Formula; Symmetry; Functional; Volume [Å3/atom]
orthorhombic Zr6Ru2PtSi6; Immm; PET-OMAD-S (machine-learned potential); 16
tetragonal Al2PAs; I-42d; B3PW91; 22
cubic MnCo2In; Fm-3m; PBEsol; 13
orthorhombic TaNiSi; Pnma; PBEsol; 13